Computed values

GaIrSc in Pnma, No. 62, (001) facet, 3.7 Å film by DFT (r2SCAN) → electron work function 3.93 eV
Hf3S6Te4Zr2 in Cm, No. 8, nanosheet, 2 layers by r²SCAN+D3(BJ) → cleavage energy 0.32 J m-2